{"formula": "NdRhSi₃", "sg": "I4mm", "xc": "r2SCAN meta-GGA", "Drude plasma frequency in the a direction [eV]": 4.6, "ωp (E ∥ c) [eV]": 3.9}
{"formula": "Ta₄Nb", "sg": "I4/m", "xc": "r2SCAN meta-GGA", "unscreened plasma energy ħω_pl [eV]": 7.8, "RMS Fermi speed [×10⁶ m/s]": 0.58, "Allen–Dynes logarithmically averaged phonon energy [meV]": 13, "λ-weighted rms phonon frequency √⟨ω²⟩ [meV]": 14, "λ⟨ω²⟩ [meV²]": 230, "λ-weighted median phonon energy [meV]": 13}
{"formula": "BaNiGe", "sg": "Pnma", "xc": "r2SCAN meta-GGA", "unscreened plasma energy ħω_pl [eV]": 1.9, "RMS Fermi speed [×10⁶ m/s]": 0.21, "Allen–Dynes logarithmically averaged phonon energy [meV]": 11, "λ-weighted rms phonon frequency √⟨ω²⟩ [meV]": 14, "λ⟨ω²⟩ [meV²]": 100, "λ-weighted median phonon energy [meV]": 11}
{"formula": "TaNb₂Sn", "sg": "P4₂/mmc", "xc": "r2SCAN meta-GGA", "unscreened plasma energy ħω_pl [eV]": 3.6, "RMS Fermi speed [×10⁶ m/s]": 0.28, "N(EF) for both spins [per eV per atom]": 1.14, "λ": 1.40, "transport electron-phonon coupling constant": 1.46, "phonon energy at 50% of the integrated transport EPC strength λtr [meV]": 13}
{"formula": "LaTe₃", "sg": "Cmcm", "xc": "PBEsol + spin-orbit coupling", "unscreened plasma energy ħω_pl [eV]": 5.4, "RMS Fermi speed [×10⁶ m/s]": 1.27, "N(EF) for both spins [per eV per atom]": 0.22, "λ": 0.49, "transport electron-phonon coupling constant": 0.75, "phonon energy at 50% of the integrated transport EPC strength λtr [meV]": 9.9}
{"formula": "NbGa₃", "sg": "I4/mmm", "xc": "r2SCAN meta-GGA", "unscreened plasma energy ħω_pl [eV]": 2.1, "RMS Fermi speed [×10⁶ m/s]": 0.41, "Allen–Dynes logarithmically averaged phonon energy [meV]": 19, "λ-weighted rms phonon frequency √⟨ω²⟩ [meV]": 22, "λ⟨ω²⟩ [meV²]": 58, "λ-weighted median phonon energy [meV]": 20}
{"formula": "Li₁₅Pd₄", "sg": "I4̄3d", "xc": "r2SCAN meta-GGA", "unscreened plasma energy ħω_pl [eV]": 3.1, "RMS Fermi speed [×10⁶ m/s]": 0.45, "Allen–Dynes logarithmically averaged phonon energy [meV]": 18, "λ-weighted rms phonon frequency √⟨ω²⟩ [meV]": 28, "λ⟨ω²⟩ [meV²]": 220, "λ-weighted median phonon energy [meV]": 22}
{"formula": "DyPtAs", "sg": "P6₃/mmc", "xc": "r2SCAN meta-GGA", "unscreened plasma energy ħω_pl [eV]": 3.0, "RMS Fermi speed [×10⁶ m/s]": 0.56, "N(EF) for both spins [per eV per atom]": 0.22, "λ": 0.33, "transport electron-phonon coupling constant": 0.35, "phonon energy at 50% of the integrated transport EPC strength λtr [meV]": 9.9}